Computed values

CCSD(T)//ωB97X-D3(BJ) predicts that the homogeneous gas reaction SiH$_2$I$_2$ + H → SiH$_2$I + HI (abstraction by H) has a Δ$_r$H(298 K) of 4.9 kJ/mol.
scalar-relativistic r2SCAN gives the Sr + Ta system (two neutral atoms in free space) (lowest state identified, spin-unrestricted SCF) a ⟨S^2⟩ at 0.35 Å separation of 3.76, a ⟨S^2⟩ at 0.4 Å separation of 0.76, a ⟨S^2⟩ at 0.45 Å separation of 0.76, a ⟨S^2⟩ at 0.5 Å separation of 0.78, a ⟨S^2⟩ at 0.6 Å separation of 0.76 and a ⟨S^2⟩ at 0.7 Å separation of 0.76.
r2SCAN+rVV10 with HSE06 band edges gives As on P's site in zinc-blende InP (F-43m) (in the growth that favours it most, with chemical potentials relative to the elements of -0.02 eV for As and 0 eV for P) (remark: not checked against measurements) a charge-state 0 formation energy (E$_F$ at the VB maximum) of 0.04 eV and a formation energy (E$_F$ = E$_g$/2) of 0.04 eV.
rev-vdW-DF2 predicts that H loss from SiH$_2$I$_2$* to give SiHI$_2$* and H* on the Si-terminated (111) facet of CoSi$_2$ already carrying 16.1 Si adatoms per nm² (simulation cell of 1.12 nm² in the surface plane) (remark: this method missed its lab check on clean surfaces' barriers; the clean surface's value is doubtful; it binds differently on the clean surface) has an E$_{TS}$(covered) − E$_{TS}$(clean), both relative to the gas phase of 0.18 eV.